Calculated properties

| crystal | space group | system | theory | remark | surface energy per unit area [J/m2] |
|---|---|---|---|---|---|
| Mg2ScZn intermetallic | P4mm | (110)-oriented surface, film thickness 4.4 Å | MACE-MPA-0 (machine-learned potential) | - | 0.89 |
| lead zirconium oxide PbZrO3 | P2_1/c | (110)-oriented surface, film thickness 8.7 Å | r2SCAN | - | 0.86 |
| Zr2NbBi intermetallic | P4/mmm | (110)-oriented surface, film thickness 10.4 Å | AM05 | doubtful: it includes the strain energy of another functional's geometry | 1.39 |
| As1 Ba2 Pd6 Si1 | R-3m | (10-10)-oriented surface, film thickness 7.7 Å | r2SCAN | - | 1.02 |
| copper aluminum silicide Cu5Al2Si | I4/mmm | (100)-oriented surface, film thickness 7.5 Å | r2SCAN | doubtful: the cells may differ in a second way, such as a distortion that only some of them made, so their differences needn't come from the stated change | 1.31 |
| HfTa2MoC3 | R3m | (11-20) surface, 6.2 Å film | PBEsol | - | 3.54 |
| WCoPt2 intermetallic | I4/mmm | (100)-oriented surface, film thickness 7.5 Å | HSE06 | doubtful: it includes the strain energy of another functional's geometry | 2.27 |
| V9Cu intermetallic | Cmmm | (010)-oriented surface, film thickness 4.0 Å | MACE-MPA-0 (machine-learned potential) | - | 2.20 |
| ordered ZnS0.8Te0.2 | I-4 | (100)-oriented surface, film thickness 13.0 Å | HSE06 | - | 0.87 |
| P1 Ru2 Si1 Sr1 | I4mm | (100)-oriented surface, film thickness 6.2 Å | HSEsol | doubtful: it includes the strain energy of another functional's geometry | 2.01 |
| CaHfIr intermetallic | P4/nmm | (100)-oriented surface, film thickness 6.7 Å | vdW-DF-C09 | doubtful: it includes the strain energy of another functional's geometry | 1.68 |
| LaPtGa2Al intermetallic | Imm2 | (100)-oriented surface, film thickness 12.8 Å | r2SCAN | - | 1.33 |
| beryllium mercury telluride BeHg5Te6 | Cm | (010)-oriented surface, film thickness 6.7 Å | PBEsol | - | 0.19 |
| URuGa intermetallic | P-62m | (10-10)-oriented surface, film thickness 17.4 Å | MACE-MPA-0 (machine-learned potential) | - | 1.60 |
| RhPd5 intermetallic | P4/mmm | (110)-oriented surface, film thickness 7.7 Å | PBEsol | - | 2.06 |
| Pb2SSe | I41/amd | (110) surface, 4.2 Å film | optB88-vdW | doubtful: it includes the strain energy of another functional's geometry | 0.39 |
| NbPd2 intermetallic | I4/mmm | (110)-oriented surface, film thickness 4.7 Å | r2SCAN | - | 1.81 |
| IrCu3 intermetallic | R-3m | (11-20)-oriented surface, film thickness 7.8 Å | r²SCAN+SOC | doubtful: it includes the strain energy of another functional's geometry | 2.16 |
| vanadium tantalum oxide VTaO4 | P2_1/c | (010)-oriented surface, film thickness 9.4 Å | GAM | doubtful: it includes the strain energy of another functional's geometry | 0.88 |
| CuAuSn intermetallic | F-43m | (110)-oriented surface, film thickness 10.7 Å | optB86b-vdW | doubtful: it includes the strain energy of another functional's geometry | 0.95 |
| Br1 Cl2 Li1 Mg1 | P2_1/m | (010)-oriented surface, film thickness 5.6 Å | r²SCAN+D3(BJ) | - | 0.42 |
| LaZr2Ir2 | I4/mmm | (100) surface, 4.5 Å film | r²SCAN+SOC | doubtful: it includes the strain energy of another functional's geometry | 1.50 |
| yttrium scandium indium nitride YScInN3 | P4/nmm | (100)-oriented surface, film thickness 5.0 Å | r2SCAN | - | 2.48 |
| Y2FeCo3 | P63/mmc | (10-10) surface, 4.4 Å film | HSE06 | doubtful: it includes the strain energy of another functional's geometry | 0.92 |
| Sr2MgBi2 intermetallic | Cmc2_1 | (100)-oriented surface, film thickness 7.3 Å | PET-MAD-S 1.6 (machine-learned potential) | - | 0.77 |
| Co3Al4 intermetallic | R-3m | (10-11)-oriented surface, film thickness 3.4 Å | optB86b-vdW+SOC | doubtful: it includes the strain energy of another functional's geometry | 2.31 |
| yttrium niobium boride YNb2B6 | P6/mmm | (10-10)-oriented surface, film thickness 9.4 Å | r2SCAN | - | 3.73 |
| Ta6RhPt5 | Immm | (001) surface, 17.8 Å film | PBEsol | - | 2.88 |
| full-Heusler HfNi2Sn | Fm-3m | (110) surface, 8.8 Å film | HSE06 | doubtful: it includes the strain energy of another functional's geometry | 1.73 |
| TiMo3Ga2C2 | P3m1 | (11-20) surface, 4.5 Å film | r2SCAN | - | 2.40 |
| ZrRh2 | Pnma | (100) surface, 11.1 Å film | vdW-DF-cx | doubtful: it includes the strain energy of another functional's geometry | 2.51 |
| InGa4AsSb4 | Cm | (010) surface, 4.3 Å film | HSE06 | - | 0.39 |